Formula & Space group & Case & Functional & Remark & Result & experiment \\
\hline
mercurous iodide & #216 & at 0.5 GPa & mTASK & - & electronic density of states near the Fermi level (within about 0.2 eV) 0.811 states/eV per atom; average Fermi velocity 3.590 10⁵ m/s & - \\
NpAl3 & #221 & +1.5% uniaxial strain along [110] & r2SCAN & not the ground state & electronic density of states near the Fermi level (within about 0.2 eV) 1.026 states/eV per atom; average Fermi velocity 2.505 10⁵ m/s; spin polarisation near the Fermi level 60.08 %; largest on-site spin moment 3.431 μ_B; E_strain 2.194 meV/atom; σ (uniaxial, tension positive) 2.444 GPa & unstrained NpAl3 (AuCu3 type, Pm-3m): ordered moment = 1.2 μB (for Np, neutron diffraction or Mössbauer) \\
Zr4SnC2Se & #187 & -2.25% biaxial strain in the (0001) plane & PBEsol & - & electronic density of states near the Fermi level (within about 0.2 eV) 0.296 states/eV per atom; E_strain 14.72 meV/atom; avg. in-plane stress (+ = tension) -6.630 GPa & - \\
ε-dititanium nitride & #136 & -4.5% uniaxial strain along [001] & WC & - & electronic density of states near the Fermi level (within about 0.2 eV) 0.487 states/eV per atom & - \\
tantalum diselenide & #166 & +0.8% uniaxial strain along [1-100] & r²SCAN+D3(BJ) & - & electronic density of states near the Fermi level (within about 0.2 eV) 0.545 states/eV per atom; average Fermi velocity 4.949 10⁵ m/s; E_strain 0.584 meV/atom; σ (uniaxial, tension positive) 1.011 GPa & - \\
Nb4AlSn & #97 & - & MS1 & - & electronic density of states near the Fermi level (within about 0.2 eV) 0.839 states/eV per atom & - \\
Mn2Fe3Al4 & P-3m1 & at 4 GPa & mBEEF & doubtful: the cells may be in different spin or electronic states, so their differences needn't come from the stated change & electronic density of states near the Fermi level (within about 0.2 eV) 0.531 states/eV per atom; spin polarisation near the Fermi level -25.31 %; largest on-site spin moment 2.805 μ_B & - \\
V2CrRuN4 & P3m1 & -1.2% uniaxial strain along [1-100] & LDA & - & electronic density of states near the Fermi level (within about 0.2 eV) 0.615 states/eV per atom & - \\
Sr2Au3AlSi4 & #115 & - & r2SCAN & - & electronic density of states near the Fermi level (within about 0.2 eV) 0.256 states/eV per atom & - \\
iridium monoboride & #63 & +3% biaxial strain in the (010) plane & rev-vdW-DF2 & - & electronic density of states near the Fermi level (within about 0.2 eV) 0.106 states/eV per atom & - \\
ScZrBi & #139 & -3% biaxial strain in the (110) plane & PBEsol & - & electronic density of states near the Fermi level (within about 0.2 eV) 0.973 states/eV per atom; E_strain 26.58 meV/atom; avg. in-plane stress (+ = tension) -6.386 GPa & - \\
PdNiIn2Bi & #156 & +2.25% biaxial strain in the (10-10) plane, other dimensions held & PBEsol & - & electronic density of states near the Fermi level (within about 0.2 eV) 0.518 states/eV per atom; avg. in-plane stress (+ = tension) 3.675 GPa & - \\
Lu2Ni4InSi3 & #115 & - & LAK & - & electronic density of states near the Fermi level (within about 0.2 eV) 0.515 states/eV per atom & - \\
AgZn5 & #65 & - & r2SCAN & - & electronic density of states near the Fermi level (within about 0.2 eV) 0.274 states/eV per atom; structural energy difference relative to the P-62m form 47.53 meV/atom & - \\
TaCo2Al3 & #123 & - & LDA & - & electronic density of states near the Fermi level (within about 0.2 eV) 0.519 states/eV per atom & - \\
MgLa2NiIn & #123 & +4.5% shear strain between [110] and [001] & PBEsol & - & electronic density of states near the Fermi level (within about 0.2 eV) 0.829 states/eV per atom; E_strain 3.791 meV/atom; shear stress τ 0.992 GPa & - \\